Computed values

crystal, symmetry, case, functional, remark, result
LuO3, Cmcm, -, HSE06, -, volume 11.6 A^3/atom
GeO4Ti, "C2/m, monoclinic", -, r2SCAN, -, "lowest zone-center optical phonon frequency (negative if imaginary) 118.2 cm^-1; orientation-averaged phonon thermal conductivity at room temperature 13.36 W/mK; mean phonon thermal conductivity κph at room temperature, excluding phonon-isotope scattering 13.49 W/mK"
CoGa, "R-3m, rhombohedral", -, r2SCAN, -, incompressibility 202 GPa
AlIn3P3Sb, "Pm, monoclinic", -, PET-OMAD-S (machine-learned potential), -, volume 26.0 A^3/atom
Ti2Pt2AlSb, I-42d, -, r2SCAN, -, formation energy -1.01 eV per atom
CdMgSSe, "P1, triclinic", -, SCAN+rVV10, -, conduction-band effective mass 0.19 mₑ
potassium chromite, "Cmcm, orthorhombic", -, PBEsol, -, crystallographic density Dx 4.388 g cm⁻³; average nearest-neighbour interatomic distance 2.163 Å; unit-cell edge length a 3.044 Å; lattice parameter b 5.196 Å; lattice constant c 11.78 Å; average distance from the K site to its 2 nearest neighbors 2.599 Å
AuLaSb, "P3m1, trigonal", -, rev-vdW-DF2, -, average DOS within approximately ±0.2 eV of the Fermi level 0.593 states/eV per atom; mean Fermi speed 4.010 10⁵ m/s
InPt6Ti, "P4/mmm, tetragonal", -, PBEsol, -, formation energy -0.68 eV per atom
Ga2LaPdSi, "Imm2, orthorhombic", -, PBEsol, -, ρ(300 K) 29.3 μΩ cm
AgPd4, "C2/m, monoclinic", -, GAM, -, volume 16.6 A^3/atom
CrTa4W, "P4/mmm, tetragonal", -, HSE06, without LO-TO splitting, top zone-centre optical mode 250 cm^-1
ordered Al0.25In0.75Te, "I422, tetragonal", -, optB86b-vdW, doubtful: it includes the strain energy of another functional's geometry, mixing energy relative to InTe and AlTe in the I4/mcm structure 88.52 meV per atom
AlAs2In6P5, "R3m, rhombohedral", -, r2SCAN+D3(BJ)-ATM, doubtful: it includes the strain energy of another functional's geometry, formation energy -0.40 eV per atom
Br2CsF2Rb, "I4mm, tetragonal", at 1 GPa, r2SCAN, -, "lowest zone-center optical phonon frequency (negative if imaginary) 34.00 cm^-1; relative permittivity εr (electronic contribution, averaged over directions) 2.787; polarization-averaged long-wavelength refractive index 1.669; double refraction (ne − no) 0.403"
VW3N4, Amm2, -, LDA, doubtful: it includes the strain energy of another functional's geometry, formation energy -0.84 eV per atom
CNTaZr, "R3m, rhombohedral", -, PBEsol, -, ρ0λ within the basal plane 8.044 10⁻¹⁶ Ω m²; ρλ product along [001] 12.94 10⁻¹⁶ Ω m²
Zn4S3Se, Amm2, -, PBEsol, without LO-TO splitting, top zone-centre optical mode 322 cm^-1
Ba6O8Zr, "Fm-3m, cubic", -, r2SCAN, -, volume 20.8 A^3/atom
CaK2Mg2Te4, "C2/m, monoclinic", -, HSE06, -, calculated E_gap 2.77 eV
BiGaMg2O6, "R3, rhombohedral", -3% biaxial strain in the (10-10) plane, GW (G₀W₀@HSE06), -, calculated E_gap 3.66 eV
BaPt3, "R-3m, rhombohedral", -, HSE06, -, formation energy -0.74 eV per atom
AsGa4N3, "P3m1, trigonal", +3% uniaxial strain along [1-100], GFN1-xTB (tight binding), -, lowest zone-center optical phonon frequency (negative if imaginary) 40.31 cm^-1
GaV, "Cmcm, orthorhombic", -, PBEsol+SOC, -, average DOS within approximately ±0.2 eV of the Fermi level 0.572 states/eV per atom